Simulation summary

HSE06 predicts that monoclinic FrMn2O18P6 (C2/m) has a sizes of the largest moments within atomic spheres (Mn) of 3.85 μB.

r2SCAN predicts that orthorhombic AgGaO4Pd (Imma) has a gap slope with pressure of -0.8 meV/GPa, a theoretical gap slope with log volume of 0.13 eV, a theoretical least direct gap slope with log volume of -1.39 eV and a hydrostatic bulk modulus of 162 GPa.

r2SCAN predicts that TbRh2B2C (I4/mmm) has a unscreened plasma energy of free electrons of 4.72 eV, a least unscreened plasma energy over polarisations of 4.39 eV, a lowest plasmon of 14.70 eV, a sunlight absorbed by an opaque piece of 45 %, a daylight through a 10 nm film of 25 % and a width of hyperbolic range of 0.00 eV.

r2SCAN+rVV10 predicts that monoclinic Ag2Br6Cs2Pd (C2/m) has a volume of 31.8 Å³ per atom.

r2SCAN+rVV10 shifted to the HSE06 gap predicts that tetragonal BaRbS4U (I4mm) has a refractive index at long wavelengths of 2.31, an electronic permittivity of 5.33, a refractive index at 589 nm of 2.54, a birefringence at long wavelengths of 0.042, a birefringence at 589 nm of 0.016 and an onset of direct absorption at 1 per μm of 2.43 eV.

r2SCAN gives Cs2Sn(PO4)2 (P-3) a hole mass (in the ab plane) of 9.4 m_e and a hole mass (along c) of 16 m_e.

r2SCAN+U gives monoclinic FeKNiO8P2 (P2_1/c) an electrons per atom (filled shells, K 3p) of 6.0, a band centre from the valence band top (filled shells, K 3p) of -11.29 eV, an electrons per atom (filled shells, Ni 3d) of 8.2, a band centre from the valence band top (filled shells, Ni 3d) of -2.41 eV, an electrons per atom (filled shells, Fe 3d) of 5.6 and a band centre from the valence band top (filled shells, Fe 3d) of -5.80 eV.

r2SCAN gives tetragonal ordered Hf0.25Zr0.75Pd3 (P4/mmm) an absorption of a small sphere in water (400 to 700 nm) of 6.7 μm²/μm³ and an absorption of a small sphere in water (700 to 1350 nm) of 1.7 μm²/μm³.

HSE06+SOC gives NASICON-type O24P6SrTi4 a hole mass in the heaviest direction of 17 m_e, a hole density of states mass of 20 m_e and an effective density of valence states at 300 K of 2.3e+21 per cm³.

r2SCAN+rVV10 shifted to the HSE06 gap predicts that orthorhombic Br3CdClK2 (Immm) has a refractive index at 589 nm (along a) of 1.75, a refractive index at 589 nm (along b) of 1.78 and a refractive index at 589 nm (along c) of 1.78.

r2SCAN+rVV10 shifted to the HSE06 gap predicts that Rb3PaNp3S8 (R-3m) has a refractive index at long wavelengths of 2.33, an electronic permittivity of 5.43, a refractive index at 589 nm of 2.75, a birefringence at long wavelengths of 0.402, a birefringence at 589 nm of 0.909 and an onset of direct absorption at 1 per μm of 1.62 eV.

r2SCAN predicts that hexagonal Li2NbS4V (P-6m2) has a nearest neighbours (V–S) of 2.42 Å, a nearest neighbours (Nb–S) of 2.49 Å and a nearest neighbours (Li–S) of 2.54 Å.